DFT results

Within r²SCAN, SrSiH (R-3m) is found to have a reflectance at a wavelength of 450 nm of 29 %, a reflectance at a wavelength of 550 nm of 32 %, a reflectance at a wavelength of 633 nm of 30 % and a reflectance at a wavelength of 650 nm of 30 %.
Within r²SCAN, the lanthanum rhodium palladium antimonide La2Rh3PdSb4 (P-4m2) is found to have a reflectance at a wavelength of 450 nm of 36 %, a reflectance at a wavelength of 550 nm of 44 %, a reflectance at a wavelength of 633 nm of 41 % and a reflectance at a wavelength of 650 nm of 41 %.
intermetallic Fe2Ir3 (R-3m) was studied in r²SCAN, where its reflectance at a wavelength of 450 nm equals 63 %, its reflectance at a wavelength of 550 nm equals 68 %, its reflectance at a wavelength of 633 nm equals 72 % and its reflectance at a wavelength of 650 nm equals 72 %.
Within r²SCAN, the barium magnesium germanide BaMg4Ge3 (P4/mmm) is found to have a reflectance at a wavelength of 450 nm of 55 %, a reflectance at a wavelength of 550 nm of 50 %, a reflectance at a wavelength of 633 nm of 47 % and a reflectance at a wavelength of 650 nm of 47 %.
Within r²SCAN, intermetallic Sr2YMg9 (R-3m) is found to have a reflectance at a wavelength of 450 nm of 64 %, a reflectance at a wavelength of 550 nm of 63 %, a reflectance at a wavelength of 633 nm of 62 % and a reflectance at a wavelength of 650 nm of 62 %.
Within r²SCAN, intermetallic Pd2PtSn (F-43m) is found to have a reflectance at a wavelength of 450 nm of 42 %, a reflectance at a wavelength of 550 nm of 51 %, a reflectance at a wavelength of 633 nm of 61 % and a reflectance at a wavelength of 650 nm of 62 %.
Within r²SCAN, Laves phase Ni3SiTi2 is found to have a reflectance at a wavelength of 450 nm of 57 %, a reflectance at a wavelength of 550 nm of 58 %, a reflectance at a wavelength of 633 nm of 57 % and a reflectance at a wavelength of 650 nm of 57 %.
Within r2SCAN+rVV10, AsBiTe2Y4 (P2/m) is found to have a reflectance at a wavelength of 450 nm of 31 %, a reflectance at a wavelength of 550 nm of 29 %, a reflectance at a wavelength of 633 nm of 26 % and a reflectance at a wavelength of 650 nm of 25 %.
intermetallic Rh2Ir (Immm) was studied in r²SCAN, where its reflectance at a wavelength of 450 nm equals 77 %, its reflectance at a wavelength of 550 nm equals 81 %, its reflectance at a wavelength of 633 nm equals 80 % and its reflectance at a wavelength of 650 nm equals 80 %.
Y5Sn3S (P63/mcm) was studied in r²SCAN, where its reflectance at a wavelength of 450 nm equals 44 %, its reflectance at a wavelength of 550 nm equals 45 %, its reflectance at a wavelength of 633 nm equals 46 % and its reflectance at a wavelength of 650 nm equals 45 %.
intermetallic Cu6AgAu5 (Cmmm) was studied in r²SCAN, where its reflectance at a wavelength of 450 nm equals 53 %, its reflectance at a wavelength of 550 nm equals 64 %, its reflectance at a wavelength of 633 nm equals 74 % and its reflectance at a wavelength of 650 nm equals 77 %.
Within r²SCAN, the rhodium indium tin boride Rh6In2Sn3B2 (P-62m) is found to have a reflectance at a wavelength of 450 nm of 44 %, a reflectance at a wavelength of 550 nm of 49 %, a reflectance at a wavelength of 633 nm of 52 % and a reflectance at a wavelength of 650 nm of 53 %.